DFT results

Formula; Space group; Case; Theory; Remark; Result; measured
Co2 Fe5 Ni1 Pt2; P2/m; -; PBEsol; -; mean distance from Pt to its 13 nearest neighbours 2.661 Å; -
Hf3 S1 Se3 Te2; Cm; atomically thin sheet, layer count 2; LDA; -; density of states within about 0.2 eV of the Fermi level 0.166 states/eV per atom; -
Nb1 S6 Ta1 W1; Cm; atomically thin sheet, 1L; PBE+D3(BJ); -; ionization potential 5.8 eV; -
hexagonal CdS; -; Au on the Cd site, 1/18 substitution; PBE+D3(BJ); doubtful: it includes the strain energy of another functional's geometry; substitution energy 2.5 eV; -
ordered TaS0.5Se1.5; P3m1; I on the Se site (site 3 of 3), 1/12 substitution; BLYP; doubtful: the cells may differ in a second way, such as a distortion that only some of them made, so their differences needn't come from the stated change; density of states within about 0.4 eV of the Fermi level 0.523 states/eV per atom; -
ilmenite-type LiNbO3(0001); -; 14.2-Å-thick slab; r2SCAN; -; surface energy 0.3 J/m2; -
Y2CH2; P-3m1; Si on the C site, 1/6 substitution; PET-MAD-S 1.6 (machine-learned potential); -; substitution energy 1.0 eV; -
Se1 Ti1(1 0 0); Pnma; 12.8-Å-thick slab; PBE; -; density of states within about 0.2 eV of the Fermi level 0.897 states/eV per atom; -
Mo1 P1(11-20); P-6m2; 9.6-Å-thick slab; PBEsol; -; density of states within about 0.2 eV of the Fermi level 0.895 states/eV per atom; -
Bi1 Sb1 Te3; R3m; atomically thin sheet, layer count 3; r²SCAN+rVV10; doubtful; ionization potential 4.7 eV; -
Br2 P1 Pb2 Rb1; P-6m2; Se on the Br site, 25% Se substitution; LDA; doubtful; "net spin moment of the cell 0.002 μB; largest spin moment on one atom 0.000 μB"; -
B3N2P; Cm; -; PBEsol; -; "lattice constant a 10.18 Å; lattice constant b 2.760 Å; lattice constant c 6.764 Å"; -
As1 Ga3 Sb2(1 1 0); Cmc21; 12.4-Å-thick slab; MACE-MPA-0 (machine-learned potential); -; surface energy 0.4 J/m2; -
Co3 Fe8 Mn4 Ni1; I4mm; -; r2SCAN; -; "density 7.757 g/cm³; mean distance to the nearest neighbour 2.462 Å; lattice constant a 5.664 Å; lattice constant c 12.04 Å; mean distance from Co to its 8 nearest neighbours 2.465 Å; mean distance from Ni to its 8 nearest neighbours 2.479 Å"; -
Al1 As3 Ga1 In1; P1; neutral Al-on-Ga antisite defect (site 2 of 2), 24-atom host supercell, chemical potentials taken from the elemental phases; PBE+D3; doubtful: it includes the strain energy of another functional's geometry; formation energy -0.3 eV; -
zincblende CuCl(1 1 0); F-43m; 16.8-Å-thick slab; r2SCAN; doubtful: the cells may differ in a second way, such as a distortion that only some of them made, so their differences needn't come from the stated change; ionization potential 5.5 eV; -
L10 NiZn(1 1 0); P4/mmm; 9.6-Å-thick slab; PBE; -; work function 4.4 eV; -
Sc2 Te3; R-3m; neutral Te-site vacancy (3-fold site), 35-atom host supercell, Te-rich regime; LDA; doubtful: it includes the strain energy of another functional's geometry; formation energy 3.0 eV; -
2H-SnS2; P-3m1; -; r²SCAN+rVV10; -; volume 23 Å³/atom; -
HfZrS4; C2/m; sheet, 3 layers; HSE06; -; calculated smallest direct gap 1.955 eV; -
Na3BiSe4; I-43m; Sb substituting for Bi, 1 in 4; r2SCAN; -; "lattice constant a 7.521 Å; mean distance from the doped site to its 4 nearest neighbours 2.495 Å; change in volume per atom -0.291 %"; -
PdSe2; Pa-3; (010) surface, 6.3 Å film; PET-OMat-S (machine-learned potential); -; surface energy 0.2 J/m2; -
O1-CoO2; P-3m1; -; r²SCAN+D3(BJ); -; magnetic moment 0.3 μB/atom; -
Nb3 Te4(0001); P63/m; 7.3-Å-thick slab; PBE; -; work function 4.4 eV; -
C1 Si4; I-4m2; Sb on the Si site (site 5 of 5), 6.25% Sb substitution; r2SCAN; -; density of states within about 0.4 eV of the Fermi level 0.132 states/eV per atom; -
ZnSe; -; (110) film, about 10 Å thick, with S for the outermost Se; HSE06@PBE; -; electron affinity 3.6 eV; -
4H-Cu; P63/mmc; (10-10) surface, 6.7 Å film; PBE; -; work function 4.6 eV; Cu (phase not stated): work function = 4.65 eV (clean surface in vacuum)
zincblende Sn0.5Ge0.5; -; -; PBEsol; -; "lattice constant a 6.114 Å; density 5.562 g/cm³; mean distance to the nearest neighbour 2.647 Å; shortest distance between two atoms other than H 2.647 Å"; -
Li2MgAg4Cd; R-3m; -; PBEsol; -; density of states within about 0.4 eV of the Fermi level 0.320 states/eV per atom; -
As1 Ge1 N1 Zn1; P3m1; neutral As-on-Ge antisite defect, 36-atom host supercell, chemical potentials taken from the elemental phases; SevenNet-0 (machine-learned potential); -; formation energy 0.4 eV; -
Bi2Sb2SeTe5; -; As substituting for Te (next to 1 Bi and 2 Sb) in a sheet, 20% As; r2SCAN; -; "lattice constant a 4.146 Å; lattice constant b 7.333 Å; height between the outermost atoms 7.778 Å; mean distance from the doped site to its 3 nearest neighbours 2.770 Å; change in area per atom -5.384 %"; -
SrBiO2Cl; Cmcm; (100) surface, 8.5 Å film; PBEsol; -; ionization potential 5.8 eV; -